DFT results

Q: What does r2SCAN molecular dynamics give for one impact of a neutral 15 eV Ar atom on Br/Si(100)-(2×1) (two Br per dimer, one on each atom) (incident along the normal, aimed at a point 0.1 Å from the middle of the widest gap between the top atoms, on a line that passes 1.90 Å from Si 1.2 Å below the top and 0.15 Å from Si 2.5 Å below the top, slab at 0 K) (remark: one trajectory, not a mean)?
A: The Ar projectile depth at deepest penetration (from the topmost host atom, positive downward) is 1.15 Å, the minimum projectile–Br distance along the trajectory is 2.64 Å and the minimum projectile–Si distance along the trajectory is 1.86 Å.